Compound & Symmetry & Functional & Density of electronic states at ε$_F$ [per eV per atom] \\
\hline
FeRuRh$_2$ & I4/mmm, no. 139 & r2SCAN & 0.93 \\
CaScPt & Pnma & r2SCAN & 0.87 \\